{"compound": "Ba16Mn7O32Zr", "space_group": "C2/m", "method": "r²SCAN+U", "density [g/cm³]": 6.34, "energy above competing phases [meV/atom]": 20}
{"compound": "MgNd2O6Sn", "space_group": "P2_1/c", "method": "r²SCAN+rVV10", "density [g/cm³]": 6.99, "energy above competing phases [meV/atom]": -13}
{"compound": "Sc5Te4", "space_group": "I4/m", "method": "PBEsol", "density [g/cm³]": 5.20, "energy above competing phases [meV/atom]": 75, "states at Fermi level [per eV per atom]": 1.09}
{"compound": "LaThPd6", "space_group": "P4/mmm", "method": "r²SCAN", "density [g/cm³]": 11.35, "energy above competing phases [meV/atom]": -6, "cohesive energy [eV/atom]": 5.22, "states at Fermi level [per eV per atom]": 0.14}
{"compound": "BNi3Th", "space_group": "Imma", "method": "r²SCAN+rVV10", "density [g/cm³]": 10.08, "energy above competing phases [meV/atom]": -9, "cohesive energy [eV/atom]": 5.97, "states at Fermi level [per eV per atom]": 0.51}
{"compound": "Ir3Th", "space_group": "R-3m", "method": "r²SCAN", "density [g/cm³]": 18.36, "energy above competing phases [meV/atom]": -10, "cohesive energy [eV/atom]": 7.55, "states at Fermi level [per eV per atom]": 0.59}
{"compound": "Ba5Pd2", "space_group": "C2/c", "method": "r²SCAN", "density [g/cm³]": 4.97, "energy above competing phases [meV/atom]": 32, "cohesive energy [eV/atom]": 2.99, "states at Fermi level [per eV per atom]": 0.64}
{"compound": "Ga3GeHo4", "space_group": "Pmm2", "method": "r²SCAN", "density [g/cm³]": 8.53, "energy above competing phases [meV/atom]": -1, "states at Fermi level [per eV per atom]": 0.52}
{"compound": "zinc blende BePo", "space_group": "F-43m", "method": "r²SCAN", "density [g/cm³]": 7.14, "energy above competing phases [meV/atom]": -121, "cohesive energy [eV/atom]": 3.12, "experiment": "density 7.3 g/cm³ (sphalerite)"}
{"compound": "KSmTe2", "space_group": "R-3m", "method": "r²SCAN+rVV10", "density [g/cm³]": 5.12, "energy above competing phases [meV/atom]": -146}
{"compound": "FeSb2Ti4", "space_group": "I4/mcm", "method": "r²SCAN", "density [g/cm³]": 6.26, "energy above competing phases [meV/atom]": 33, "cohesive energy [eV/atom]": 4.53, "states at Fermi level [per eV per atom]": 0.56}
{"compound": "Tb2Cd7", "space_group": "P-3m1", "method": "r²SCAN", "density [g/cm³]": 8.97, "energy above competing phases [meV/atom]": 48, "states at Fermi level [per eV per atom]": 0.35}